{"compound": "amorphous InGaZnO4", "system": "Zn atom (bonded to 4 O; 3.91 Å from the defect) at an O vacancy holding one H (charge +1; as H on metal; the missing O was bonded to 1 In and 3 Ga; nearest metals Ga at 2.0 Å, Ga at 2.3 Å, Ga at 2.4 Å, In at 2.5 Å and Ga at 3.7 Å)", "method": "HSE06 on r²SCAN geometries", "remark": "such values missed their lab check; a learned potential made the glass", "quadrupole coupling C_Q of ⁶⁷Zn [MHz]": 46.5}